Computed values

Within DFT (PBEsol), CoMo₁₁ in Immm is found to have a total magnetic moment per atom of 0.15 Bohr magnetons per atom.

Within HSE06 hybrid DFT, Co₂P in I4/mmm (remark: doubtful) is found to have an average DOS within approximately ±0.4 eV of the Fermi level of 0.281 states/eV per atom.

Within optB88-vdW, TaCu in Pm-3m is found to have a calculated band gap of 0.00 eV.

CaCu₃InS₄ in Ama2 was studied in DFT (PBEsol), where its calculated lowest direct band-gap energy E_dir equals 0.823 eV.

C₆H₁₁AuCl₂S₃ in P2₁2₁2₁ (-1% uniaxial strain along [001]) was studied in rVV10, where its electron band mass equals 1.71 m_e.

Pb3GeSe4 in R-3m was studied in r2SCAN meta-GGA (remark: doubtful), where its harmonic average of the effective mass of holes over crystal directions equals 0.117 m_e.

Within r2SCAN meta-GGA, Rh₆CuNiAl₄ in I4/mmm (+2.4% biaxial strain in the (001) plane) is found to have an average DOS within approximately ±0.4 eV of the Fermi level of 0.511 states/eV per atom, an electron spin polarization in an energy window around E_F of -23.75 % and a maximum spin magnetic moment on a single atom of 1.074 μ_B.

Within LAK, NbSnO₄ in Cmmm is found to have an average DOS within approximately ±0.2 eV of the Fermi level of 0.225 states/eV per atom.

Within r2SCAN meta-GGA, K2HgSe2 in C2/m (remark: doubtful) is found to have a β angle of the conventional unit cell of 100.3 °.

Within MACE-MPA-0 (machine-learned potential), Pd₅Zn₃ in Cmmm (remark: without LO-TO splitting) is found to have a highest optical phonon frequency at Γ of 210 cm^-1.

LiMoPO in Pmma (-1.2% biaxial strain in the (100) plane) was studied in OFR2, where its average DOS within approximately ±0.2 eV of the Fermi level equals 0.615 states/eV per atom, its E_strained − E_unstrained equals 1.662 meV/atom and its average in-plane stress (tensile positive) equals -2.003 GPa.

Within N12, Na₂GaH₅ in P4/mmm (remark: doubtful) is found to have an average high-frequency dielectric constant of 3.612 and a polarization-averaged long-wavelength refractive index of 1.900.

Cd₂CuC₁₀N₄O₈H₁₄Cl₄ in P1̄ was studied in BEEF-vdW, where its maximum spin magnetic moment on a single atom equals 0.591 μ_B.

Within HSE06 hybrid DFT, Ba2Al2O5 in P4/mmm is found to have a volume of 13.2 Å³ per atom.

Within DFT (PBEsol), Cu₈GaGe₂ in Immm is found to have an average DOS within approximately ±0.4 eV of the Fermi level of 0.273 states/eV per atom, an arithmetic mean of the Voigt and Reuss shear moduli of 40.44 GPa, a Hill-averaged Young's modulus of 110.3 GPa, a ν (Hill average) of 0.364, an aggregate compressional wave velocity V_P of 4.685 km/s and a polycrystalline shear wave velocity of 2.167 km/s.

A 2D form of Si₅P was studied in DFT (PBEsol), where its mean nearest-neighbor separation equals 2.372 Å, its z_max − z_min of the atomic positions equals 3.360 Å, its a-axis lattice constant equals 3.487 Å, its lattice constant b equals 10.38 Å and its average Si-site bond length (3 nearest neighbors) equals 2.441 Å.

Mg2LaTaO6 in R-3 (+3% uniaxial strain along [11-20], other dimensions held) was studied in AM05 (remark: doubtful), where its harmonic average of the effective mass of holes over crystal directions equals 2.580 m_e.

Within r2SCAN meta-GGA, CrGeAl₂ in I4/mmm (+3.6% shear strain between [100] and [001]) is found to have an average DOS within approximately ±0.4 eV of the Fermi level of 0.385 states/eV per atom and a maximum spin magnetic moment on a single atom of 2.605 μ_B.

Within r2SCAN meta-GGA, Cd2Zn2SSe3 in P3m1 is found to have an electron band mass of 0.13 m_e.

Within r2SCAN meta-GGA, CsK5P2 in P3m1 is found to have a calculated lowest direct band-gap energy E_dir of 0.666 eV.

C6H8Cl6Cu2N4 in P-1 (-1.6% biaxial strain in the (001) plane) was studied in r2SCAN+D3(BJ) (remark: not the ground state; doubtful), where its electron band mass equals 2.89 m_e.

Ta5Pd2 in I4/mmm was studied in r2SCAN meta-GGA, where its formation energy from the elements equals -0.23 eV per atom.

A 2D form of SnZrS₂Se₂ (on the lattice of SnGeS2Se2) was studied in DFT (PBEsol), where its lowest optical phonon frequency at Γ (imaginary shown as negative) equals 27.81 cm^-1.

Within SOGGA11-X, TlCrF₆ in R3̄ (+1.5% biaxial strain in the (0001) plane) is found to have a calculated band gap of 6.15 eV.